Computed values

Q: What does a learned potential (on structures that it relaxed and DFT didn't) give for Bi₃Br₄Mg₂ in P3, #143 (ion: Br, by: vacancy, directions: 1)?
A: The Br vacancy migration barrier along the lowest-energy path (machine-learning potential) is 0.87 eV.